Simulation summary

an isolated pair of neutral Cl and Fe atoms, lowest electronic state found, relative to the separate atoms by scalar-relativistic Hartree-Fock (remark: not checked against measurements) -> interaction energy (1.1 Å apart) 44.84 eV, interaction energy (1.2 Å apart) 29.81 eV, interaction energy (1.3 Å apart) 19.68 eV, interaction energy (1.4 Å apart) 12.67 eV, interaction energy (1.5 Å apart) 7.553 eV, interaction energy (1.6 Å apart) 3.796 eV
InGaZnO$_{4}$ in the amorphous phase, O atom (neighbours Ga at 1.82 Å (which has 4 O), Ga at 1.86 Å (4 O), In at 2.23 Å (6 O); 2.54 Å from the defect) at an O vacancy holding one H (charge +1; as H on metal; the missing O was bonded to 1 In, 1 Ga and 2 Zn; nearest metals Ga at 2.0 Å, Zn at 2.2 Å, Zn at 2.4 Å, In at 3.0 Å and Ga at 3.1 Å) by HSE06 ΔSCF on r2SCAN geometries (remark: not checked against measurements; a learned potential made the glass; without the cell's charged background, about 0.2 eV higher per unit of positive charge) -> core-level O 1s binding-energy shift (relative to its element's mean in the defect-free film) 0.54 eV
Be–Pd pair (neutral atoms, isolated), lowest-energy state found, separate α and β spatial orbitals by scalar-relativistic r2SCAN -> net number of unpaired spins (1.5 Å apart) 0.00, net number of unpaired spins (1.6 Å apart) 0.00
the gas-phase reaction HfI4 + Si(NH2)4 → Hf(NH2)I3 + SiI(NH2)3, second reactant: a molecular model of an amino group; surface modeled: silicon nitride by transition-state theory with Eckart tunneling on PW6B95-D3(BJ)//ωB97X-D3(BJ) (remark: not checked against measurements; the pair has a much lower bound form, so the molecule may stay on the site instead; another of the model's groups binds in the highest saddle, which may lie too low; overstated, as the saddle lies below the reactants; the pair may be trapped as a complex) -> log10 of the rate constant in cm³ molecule⁻¹ s⁻¹ (100 °C, high-pressure limit) -11.9, log10 of the rate constant in cm³ molecule⁻¹ s⁻¹ (200 °C, high-pressure limit) -10.8, log10 of the rate constant in cm³ molecule⁻¹ s⁻¹ (300 °C, high-pressure limit) -11.3, log10 of the rate constant in cm³ molecule⁻¹ s⁻¹ (400 °C, high-pressure limit) -12.0
clean Y$_{2}$O$_{3}$(111), bixbyite (D5_3) structure, reaction Y* + NbCl5(g) → [1 Nb in Y's place, with 2 Cl adsorbed]* + YCl3(g) at a top Y atom (originally bonded to 5 O), 1.94 nm² surface cell by HSE06-D3(BJ)//r2SCAN+rVV10 (remark: not checked against measurements) -> reaction energy of the conversion -4.98 eV
clean Si(100)-p(2×2) with buckled dimers, Cl atom (bonded to Si, and to Si of the surface) of intact adsorbed SiMe3Cl, areal coverage of 0.85 per square nanometer by PBEsol ΔSCF on r2SCAN+rVV10 geometries (remark: not checked against measurements; at best metastable, as a reacted form is lower) -> core-level Cl 2p3/2 binding-energy shift (relative to Cl bonded to Si in gaseous SiMe3Cl) 0.05 eV
rearranged form of amorphous SiO2 with F, after replacing 2.1 O per nm² by 2 F each, removal of one surface atom as SiF4(g), 1.45 nm² cell by rev-vdW-DF2//r2SCAN+rVV10 (remark: not checked against measurements; an upper bound; one patch of a glass that a learned potential made) -> removal energy (at the easiest site found, with any ligands taken from the surface) 3.38 eV
bare Ir(111), I atom (bonded to Si, and to Ir of the surface; one of 2 alike) of intact adsorbed SiH2I2, coverage 0.98 per nm² by PBEsol ΔSCF on r2SCAN+rVV10 geometries (remark: not checked against measurements; at best metastable, as a reacted form is lower) -> core-level I 3d5/2 binding-energy shift (relative to I bonded to Si in gaseous SiH2I2, after adding the adsorbate-free surface's work function) -0.56 eV
clean RuAl(110), Co atom (bonded to 7 C, and to 2 Al of the surface) of intact adsorbed CoCp(CO)2, areal coverage of 1.00 per square nanometer by r2SCAN on r2SCAN+rVV10 geometries -> Bader charge of Co (ground state) 0.25 e, Bader charge of Co (with the core hole, counting its charge) 0.22 e, adsorbate's gain of Bader electrons with the core hole (which overstates the charge transfer) 0.92
ZrN in Fm$\bar{3}$m, cubic, copper diffusion via vacancies, Zr-site substitutional–vacancy pair, vacancy also on the Zr site by optB86b-vdW on r2SCAN geometries (remark: the same calculation in r2SCAN missed its lab check) -> activation energy of diffusion at a fixed vacancy concentration 2.89 eV
gaseous Ru(NH3), name: ammineruthenium by r2SCAN-D4//ωB97X-D3(BJ) (remark: the triplet is spin-contaminated, so the true gap may differ much; a ground state's spin is unsure) -> electronic energy of the triplet relative to the quintet 0.06 eV
Al$_{2}$O$_{3}$ on SiO$_{2}$/Si(001), mean line of the regular Al atoms inside the amorphous Al2O3 in a stack by r2SCAN ΔSCF on HSE06 geometries (remark: one small model of the interface) -> core-level Al 2p binding energy (from the valence band maximum of Si, calibrated to one measured line) 75.52 eV
the gas-phase ligand exchange Cu(iPr-amd) + SiH3N(CH3)2 → Cu(N(CH3)2) + SiH3N(C(CH3)(NCH(CH3)2))(CH(CH3)2), iPr-amd: N,N'-diisopropylacetamidinate by transition-state theory with Eckart tunneling on PW6B95-D3(BJ)//ωB97X-D3(BJ) (remark: not checked against measurements; in ωB97M-V at 300 °C it's limited by the products' separation, so only an upper bound; overstated, as the saddle lies below the reactants) -> log10 of the rate constant in cm³ molecule⁻¹ s⁻¹ (100 °C, high-pressure limit) -21.3, log10 of the rate constant in cm³ molecule⁻¹ s⁻¹ (200 °C, high-pressure limit) -18.9, log10 of the rate constant in cm³ molecule⁻¹ s⁻¹ (300 °C, high-pressure limit) -17.2, log10 of the rate constant in cm³ molecule⁻¹ s⁻¹ (400 °C, high-pressure limit) -16.1
gaseous V(NH2)2⁺, triplet, cation of: diamidovanadium by ωB97M-V//ωB97X-D3(BJ) (remark: the singlet is spin-contaminated, so the true gap is probably about twice this) -> electronic energy of the singlet relative to the triplet 0.49 eV
gas-phase dissociative electron attachment e⁻ + SnCpMe3 → SnCpMe2⁻ (rearranged) + CH3 by B2GP-PLYP-D3(BJ)//ωB97X-D3(BJ) (remark: not checked against measurements) -> thermochemical threshold energy at 0 K 0.73 eV
a single Rh adatom on W(110), with half a layer of O in threefold hollows (2×1) by transition-state theory on r2SCAN+rVV10 (remark: this method missed its lab check on barriers; the adatom is metastable, as it's lower once it enters or rearranges the surface) -> rate per path of hopping in the easiest direction (25 °C) 1.3e-05 s⁻¹, rate per path of hopping in the easiest direction (100 °C) 0.040 s⁻¹, rate per path of hopping in the easiest direction (250 °C) 370 s⁻¹, rate per path of hopping in the easiest direction (400 °C) 58000 s⁻¹